First-principles data

Within optB88-vdW//rev-vdW-DF2, the reaction cyclo[C(CH3)(O)CHCHCHCH]* → CH3C(O)CHCHCHCH* on Ru(0001) (remark: not checked against measurements) is found to have a ΔE_r (each adsorbed species calculated separately) of -0.47 eV.

Within r2SCAN+rVV10, the reaction PhNMe2 → C8H10N* + H* (by C-H scission; PhNMe2 = N,N-dimethylaniline) on bare (110) face of molybdenum (surface cell area 1.12 nm²) (remark: not checked against measurements) is found to have a final-state energy with products adsorbed, relative to reactants at infinite separation of -4.28 eV.

The reaction [C2F3O2]* + HfCl4 → Cl* + [C2F3O2]HfCl3* at a full inhibitor layer of CF3COOH (bound by CF3COOH → C2O2F3* + ½ H2; 6.1 per nm²), less one molecule per cell, on bare (111) face of copper (surface cell area 1.48 nm²) was studied in r2SCAN+rVV10 (remark: not checked against measurements), where its final-state energy with products adsorbed, relative to reactants at infinite separation equals -1.18 eV.

Within r2SCAN+rVV10, the reaction [C2H5O]* + Mo(NtBu)2(NMe2)2 → NMe2* + [C2H5O]Mo(NtBu)2(NMe2) (Mo(NtBu)2(NMe2)2 = bis(tert-butylimido)bis(dimethylamido)molybdenum) at a full inhibitor layer of ethanol (bound by EtOH + OH* → C2H5O* + H2O; 5.4 per nm²), less one molecule per cell, on amorphous Al2O3 with 7.2 OH per nm² (1.11 nm² cell) (remark: not checked against measurements; in the adsorbed product the ligand only bridges to the surface; one patch of a glass that a learned potential made; the slab has a lower form) is found to have a final-state energy with products adsorbed, relative to reactants at infinite separation of 0.26 eV.

Within rev-vdW-DF2//r2SCAN+rVV10, the etch step (*Si)2SiCl2 + Cl(g) → (*Si)SiCl3 + *Si• (Cl• breaking the Si-Si back bond; once the site has reacted with 1 HCl) on Si(111), with one H on each top Si atom (1.15 nm² cell) (remark: not checked against measurements; the path was followed in a higher electronic state; without the halogen atom's spin-orbit coupling) is found to have a reaction energy relative to the separated reactants of -1.76 eV.

Within HSE06-D3(BJ)//r2SCAN+rVV10, the reaction [C2H3O2]* + AlMe2(OiPr) → Me* + [C2H3O2]AlMe(OiPr) (AlMe2(OiPr) = isopropoxodimethylaluminium) at a full inhibitor layer of acetic acid (bound by AcOH + OH* → C2H3O2* + H2O; 3.4 per nm²), less one molecule per cell, on a-SiO2 with an OH site density of 4.1 sites/nm² (surface cell area 1.45 nm²) (remark: not checked against measurements; one patch of a glass that a learned potential made; the slab has a lower form) is found to have a final-state energy with products adsorbed, relative to reactants at infinite separation of -1.98 eV and an energy of the separated products relative to the separated reactants of -1.07 eV.

the reaction CHCHC* → CHC* + CH* on Rh(111) precovered with 7.9 O per nm² (1.01 nm² cell) was studied in r2SCAN+rVV10//rev-vdW-DF2 (remark: not checked against measurements; the layer rearranges into a higher form than its reference, and a lower one may exist; the search may have missed a lower arrangement of the layer; the slab's lower magnetic state isn't used), where its ΔE_r (each adsorbed species calculated separately) equals 0.37 eV.

Within r2SCAN+rVV10//rev-vdW-DF2, the loss of one N atom from adsorbed NBN to the Ir(111) surface, leaving BN* and N* (remark: not checked against measurements) is found to have a ΔE_r (each adsorbed species calculated separately) of -0.64 eV.

Within r2SCAN+rVV10//rev-vdW-DF2, the elementary step *Al(CH3CH(CH2)CH3) + *H → *Al + *CH3CH(CH3)CH3 on the Al/Sc termination of Al3Sc(111) (remark: this method puts whole depositions too far uphill) is found to have a ΔE_r (each adsorbed species calculated separately) of 0.21 eV.

Within optB88-vdW//rev-vdW-DF2, CH3N(CH3)CH2CNCH3(a) → CH3NCCH2(a) + N(CH3)2(a) at the Si-terminated CoSi2(111) surface (remark: not checked against measurements) is found to have a ΔE_r (each adsorbed species calculated separately) of -0.34 eV.

Within rev-vdW-DF2, CHNH2* → CNH2* + H* on the Al-terminated Al3Ta(110) surface (remark: not checked against measurements) is found to have a ΔE_r (each adsorbed species calculated separately) of 0.79 eV.